DFT results

## BaAl2ZrO6 (R32)
LAK results
hole effective mass (harmonic mean over directions): 1.087 m₀

## Mg3SSe2 (P3m1)
AM05 results
hole effective mass (harmonic mean over directions): 0.745 m₀

## Cs2PtC6N6 (P-31m)
hybrid DFT (HSE06) results
remark: doubtful
hole effective mass (harmonic mean over directions): 5.367 m₀

## Mg3Zn5S6Te2 (P3m1)
DFT (PBEsol) results
hole effective mass (harmonic mean over directions): 0.300 m₀
VRH shear modulus G: 23.02 GPa
Hill-averaged Young's modulus: 61.29 GPa
elastic constant C11: 95.76 GPa
elastic constant C12: 46.83 GPa

## Ga2B2P3Sb (R3m), +1.5% biaxial strain in the (0001) plane
DFT (r2SCAN) results
hole effective mass (harmonic mean over directions): 0.224 m₀
strain-induced change in total energy: 5.557 meV per atom
direction-averaged in-plane stress σip (positive for tension): 3.338 GPa

## Al8C2S7O (Cm), (010) in-plane biaxial strain of +1.5%
DFT (r2SCAN) results
remark: doubtful
hole effective mass (harmonic mean over directions): 1.109 m₀

## antimony(V) chloride (SbCl5) (P21/c), pressure: 1 GPa
rVV10 results
hole effective mass (harmonic mean over directions): 2.184 m₀

## C8H20Cl4Se2Sn (P21/c)
SG4 results
hole effective mass (harmonic mean over directions): 3.076 m₀

## lithium cyanide (LiCN) (Pnma)
DFT (r2SCAN) results
remark: doubtful: it relaxed to a cell whose proportions differ from the given one's by over 8%
hole effective mass (harmonic mean over directions): 6.592 m₀

## Mn2GeCl6 (C2/m), on the lattice of Mn2GeBr6
r2SCAN+rVV10 results
remark: doubtful
hole effective mass (harmonic mean over directions): 2.136 m₀

## In6GaAs7 (R3), same cell size and shape as In6GaP7
DFT (PBEsol) results
remark: doubtful: the gap is so narrow that the bands may be inverted
hole effective mass (harmonic mean over directions): 0.052 m₀

## MgMnTeO6 (P312), pressure: 6 GPa
DFT (r2SCAN) results
remark: not the ground state
hole effective mass (harmonic mean over directions): 2.662 m₀
largest single-site spin moment (m_max): 2.770 μB